{"formula": "Ge2TeSe4S2", "sg": "C2, monoclinic", "case": "on the lattice of Sn2TeSe4S2", "xc": "rVV10", "remark": "without LO-TO splitting", "top zone-centre optical mode [cm⁻¹]": 262}